DFT results

With PBEsol on r2SCAN geometries, we obtain for one impact of a neutral 5 eV Cl atom on fluorinated (-111) surface of monoclinic HfO₂ with 18.3 fluorine atoms per square nanometer (0° incidence (along the normal), aimed 0.1 Å from the top Hf atom, passing an F 1.8 Å above the top at 0.54 Å and an Hf at the top at 0.10 Å, slab temperature 0 K, at the time the force on the projectile peaks) (remark: not checked against measurements; one trajectory, not a mean) a potential energy (relative to the slab at rest and the projectile far away) of 1.80 eV.

With RPBE on r2SCAN geometries, we obtain for one impact of a neutral 50 eV Ar atom on free sheet of graphene (incident at 55° from the normal, on a line that passes 1.92 Å from C at the top and 1.27 Å from C at the top, slab at 0 K, at the moment of the greatest force on the projectile) (remark: not checked against measurements; one trajectory, not a mean) a potential energy (relative to the slab at rest and the projectile far away) of 11.16 eV.

Calculations on one impact of a neutral 15 eV Ar atom on bare Ge(100), with buckled dimers (p(2×2)) (incident along the normal, aimed at a point 0.1 Å from the highest Ge atom, on a line that passes 0.10 Å from Ge at the top and 1.87 Å from Ge 1.6 Å below the top, slab at 0 K, at the moment of the greatest force on the projectile) with DFT (r2SCAN) (remark: not checked against measurements; one trajectory, not a mean) yield a potential energy (relative to the slab at rest and the projectile far away) of 9.46 eV.

With DFT (r2SCAN), we obtain for one impact of a neutral 25 eV Ar atom on pristine (100) facet of TiN (normal-incidence trajectory aimed 0.1 Å off the highest atom (N), 0.10 Å from N at the top and 0.10 Å from Ti at depth 2.2 Å below the top, slab at 0 K, at the moment the force on the projectile is greatest) (remark: not checked against measurements; one trajectory, not a mean) a potential energy (relative to the slab at rest and the projectile far away) of 9.95 eV.

Calculations on one impact of a neutral 15 eV Ar atom on GaN(0001) with θ(Cl) = 3/4 ML, 1 ML being one per top Ga (normally incident, aim offset 0.1 Å from the highest Ga atom, line passing Cl (1.8 Å above the top) at 1.78 Å and Cl (1.8 Å above the top) at 1.85 Å, slab 0 K, at peak projectile force) with PBEsol on r2SCAN geometries (remark: not checked against measurements; one trajectory, not a mean) yield a potential energy (relative to the slab at rest and the projectile far away) of 5.10 eV.

With DFT (r2SCAN), we obtain for one impact of a neutral 50 eV Ar atom on β-Si3N4(0001) with 6.0 NH2 and 6.0 NH per nm², after 6.0 exchanges per nm² of NH2 for Cl (incident along the normal, aimed at a point 0.1 Å from the highest Si atom, on a line that passes 1.00 Å from Cl 1.7 Å above the top and 0.10 Å from Si 0.1 Å below the top, slab at 0 K, at the moment of the greatest force on the projectile) (remark: not checked against measurements; one trajectory, not a mean) a potential energy (relative to the slab at rest and the projectile far away) of 16.18 eV.

Calculations on one impact of a neutral 25 eV Cl atom on adsorbate-free Mo(110) (θ_i = 0° from the normal, aim point 0.1 Å off the topmost Mo, impact parameter b = 0.10 Å (top Mo) and 1.47 Å (Mo, 2.1 Å deep), T_slab = 0 K, at peak projectile force F_max) with PBEsol on r2SCAN geometries (remark: not checked against measurements; one trajectory, not a mean) yield a potential energy (relative to the slab at rest and the projectile far away) of 17.59 eV.

Calculations on one impact of a neutral 25 eV Ar atom on OCH₃-functionalized α-cristobalite SiO₂(101) at 4.9 nm⁻² (incident along the normal, on a line that passes 2.00 Å from H 1.9 Å above the top and 1.51 Å from H 0.6 Å above the top, slab at 0 K, at the moment of the greatest force on the projectile) with RPBE on r2SCAN geometries (remark: not checked against measurements; one trajectory, not a mean) yield a potential energy (relative to the slab at rest and the projectile far away) of 13.27 eV.

With DFT (r2SCAN), we obtain for one impact of a neutral 25 eV Ne atom on one-layer-thick 2D MoS₂ (incident along the normal, aimed at a point 0.1 Å from the highest Mo atom, on a line that passes 1.77 Å from S at the top and 1.80 Å from S at the top, slab at 0 K, at the moment of the greatest force on the projectile) (remark: not checked against measurements; one trajectory, not a mean) a potential energy (relative to the slab at rest and the projectile far away) of 18.93 eV.

Calculations on one impact of a neutral 15 eV Ar atom on pristine (100) facet of MgO (incident along the normal, aimed at a point 0.1 Å from the highest Mg atom, on a line that passes 0.10 Å from Mg at the top and 0.09 Å from O 2.1 Å below the top, slab at 0 K, at the moment of the greatest force on the projectile) with PBEsol on r2SCAN geometries (remark: not checked against measurements; one trajectory, not a mean) yield a potential energy (relative to the slab at rest and the projectile far away) of 7.07 eV.

Calculations on one impact of a neutral 35 eV Ar atom on F-passivated 2×1 Si(100) surface with each dimer atom capped by a single F (0° incidence, targeted 0.1 Å from the highest atom, which is F, passing 0.11 Å from F 1.5 Å over the top and 0.60 Å from Si level with the top, 0 K slab, when the force on the projectile peaks) with DFT (r2SCAN) (remark: not checked against measurements; one trajectory, not a mean) yield a potential energy (relative to the slab at rest and the projectile far away) of 15.97 eV.

With PBEsol on r2SCAN geometries, we obtain for one impact of a neutral 50 eV Ar atom on unsupported ML h-BN (incident at 75° from the normal, on a line that passes 1.75 Å from N at the top and 1.78 Å from B at the top, slab at 0 K, at the moment of the greatest force on the projectile) (remark: not checked against measurements; one trajectory, not a mean) a potential energy (relative to the slab at rest and the projectile far away) of 2.67 eV.